Calculated properties

compound; space group; system; theory; result
tetragonal scheelite KO4I; -; (001) slab, slab thickness = 13.0 Å; LDA; VBM depth below vacuum 7.88 eV
orthorhombic Ti2N2O; Cmc21, orthorhombic; -; PBEsol; "VRH shear modulus G 28.05 GPa; isotropic Young's modulus in the Voigt–Reuss–Hill (VRH) scheme 77.09 GPa; isotropic Poisson ratio (VRH) 0.374; speed of sound (longitudinal, polycrystalline) 6.984 km/s; S-wave velocity of the polycrystalline material 3.133 km/s"
Y2In; P63/mmc; (11-20) surface, 10.6 Å film; vdW-DF-C09; vacuum work function 3.04 eV
ordered GeTe0.5Se0.5; -; two-dimensional crystal; LDA; mixing enthalpy ΔH_mix with respect to GeSe and GeTe in the same 2D structure 14.12 meV/atom